Simulation summary

TiTaWRu (P4mm); r2SCAN+rVV10; D(E) averaged from about 0.4 eV below to about 0.4 eV above E_F: 0.533 states/eV per atom
Rh3Bi2S2 (R-3m), Al substituting for Rh, 1 in 12; HSE06; D(E) averaged from about 0.4 eV below to about 0.4 eV above E_F: 0.300 states/eV per atom